First-principles data

With r²SCAN+rVV10, we obtain for a free-standing (010) film of 6 cation layers cut from monoclinic (P21/c) HfO2 (with 1 NH3 taken up on each face per 26 Å² cell) (remark: not checked against measurements) a mean bond length of NH2 bound to 2 cations (at the surface) of 2.22 Å, a mean Bader charge of NH2 bound to 2 cations (at the surface) of -0.57 e, a mean bond length of O bound to 2 cations (at the surface) of 2.03 Å, a mean Bader charge of O bound to 2 cations (at the surface) of -1.27 e, a mean bond length of O bound to 3 cations (at the surface) of 2.13 Å and a mean Bader charge of O bound to 3 cations (at the surface) of -1.32 e.
Calculations on a polar o-phase (Pca21) Hf0.5Zr0.5O2 (100) film with 6 layers of metal ions and vacuum on both sides (2 NH3 adsorbed for every 26 Å² of each face, alternately stacked Hf and Zr planes, polar direction parallel to c) with r²SCAN+rVV10 (remark: not checked against measurements) yield a mean bond length of NH2 bound to 2 cations (at the polarization's negative face) of 2.26 Å, a mean Bader charge of NH2 bound to 2 cations (at the polarization's negative face) of -0.60 e, a mean bond length of NH3 bound to 1 cation (at the polarization's negative face) of 2.51 Å, a mean Bader charge of NH3 bound to 1 cation (at the polarization's negative face) of 0.04 e, a mean bond length of O bound to 2 cations (at the polarization's negative face) of 2.01 Å and a mean Bader charge of O bound to 2 cations (at the polarization's negative face) of -1.27 e.
Calculations on a free-standing (101) film of 8 cation layers cut from polar orthorhombic (Pca21) ZrO2 (polar axis c, with 1 × (NH2⁻ added on the positive face and H⁺ added on the negative face) per 37 Å² cell) with r²SCAN+rVV10 (remark: not checked against measurements) yield a mean bond length of NH2 bound to 2 cations (at the polarization's positive face) of 2.34 Å, a mean Bader charge of NH2 bound to 2 cations (at the polarization's positive face) of -0.63 e, a mean bond length of O bound to 2 cations (at the polarization's positive face) of 2.04 Å, a mean Bader charge of O bound to 2 cations (at the polarization's positive face) of -1.30 e, a mean bond length of O bound to 3 cations (at the polarization's positive face) of 2.14 Å and a mean Bader charge of O bound to 3 cations (at the polarization's positive face) of -1.33 e.